Calculated properties

Task: estimate the DFT (r2SCAN) result for a Zn atom (bonded to 4 O; 3.51 Å from the defect) at an O vacancy holding one H (charge +1; as H on metal; the missing O was bonded to 1 Ga and 3 Zn; nearest metals Ga at 1.8 Å, Zn at 1.9 Å, Zn at 2.9 Å, Zn at 3.1 Å and Ga at 3.3 Å) in amorphous InGaZnO4 (cooled at 3 K/ps) (remark: not checked against measurements; a learned potential made the glass; includes a lasting rearrangement of the glass; without the cell's charged background, about 0.2 eV higher per unit of positive charge; with the core hole its sign may differ).
Answer: initial-state contribution to the Zn 1s binding energy shift from the average over Zn atoms in the defect-free film -0.06 eV and Zn 1s binding energy shift in the initial-state approximation, relative to the same atom without the defect -0.02 eV